Simulation summary

monoclinic ZnNbO3F [#12], (100) slab, O-terminated, with Zn beneath, from the bulk band edges
functional: r²SCAN
CBM depth below vacuum: 3.3 eV

monoclinic BaVO2(PO4) [#14], (10-2) slab, O-terminated, with O beneath, from the bulk band edges
functional: r²SCAN
CBM depth below vacuum: 4.4 eV